BrGeY [P-3m1] | r2SCAN+D4 | total magnetic moment per atom 0.00 Bohr magnetons per atom
ThCr2Si2-type Co2Si2Sr | r2SCAN+rVV10 | bulk modulus of elasticity 87 GPa | shear elastic modulus 71 GPa | modulus of elasticity 166 GPa
BaGaHSi [P3m1] | r2SCAN | total magnetic moment per atom 0.00 Bohr magnetons per atom
Ba2BrCuO2 [R-3m] | r2SCAN+rVV10 | total magnetic moment per atom 0.00 Bohr magnetons per atom
Heusler Cu2HfAl [Fm-3m], (110) surface | r2SCAN+rVV10 | E_surf 2.18 J/m²
BrCuO2Sr2 [R-3m] | r2SCAN | shear elastic modulus 20 GPa | modulus of elasticity 54 GPa
Zn3Al [I4/mmm] | r2SCAN+rVV10 | shear elastic modulus 15 GPa | modulus of elasticity 43 GPa
Ga27BiAs26 [F-43m] | HSE06 | calculated VBM–CBM gap 1.15 eV